Calculated properties

formula  space group  case  method  frequency of the lowest Γ-point optical mode (negative values denote imaginary frequencies) [1/cm]
Al2PBi  R-3m  on the lattice of Al2PSb  DFT-PBEsol  106.7